compound; space group; functional; result
A-type La2O3; -; r²SCAN; "elongation of the equilibrium shape 1; flatness of the equilibrium shape 1.064; share of the equilibrium shape on its main form of face 69 %; mean surface energy of the equilibrium shape 0.79 J/m²; formation energy of a 5 nm particle -3.571 eV per atom; sphericity of the equilibrium shape 0.87"
LuNi4B; P6/mmm; r2SCAN+rVV10; "elongation of the equilibrium shape 1; flatness of the equilibrium shape 1.02; share of the equilibrium shape on its main form of face 28.2 %; mean surface energy of the equilibrium shape 2.56 J/m²; formation energy of a 5 nm particle -0.258 eV per atom; sphericity of the equilibrium shape 0.98"
MgTaPt6; P4/mmm; r²SCAN; "elongation of the equilibrium shape 1; flatness of the equilibrium shape 1.12; mean surface energy of the equilibrium shape 2.11 J/m²; formation energy of a 5 nm particle -0.508 eV per atom; sphericity of the equilibrium shape 0.94"
La5CS4; I4/m; r2SCAN+rVV10; "elongation of the equilibrium shape 1; flatness of the equilibrium shape 1.043; share of the equilibrium shape on its main form of face 55 %; mean surface energy of the equilibrium shape 0.83 J/m²; formation energy of a 5 nm particle -1.850 eV per atom; sphericity of the equilibrium shape 0.83"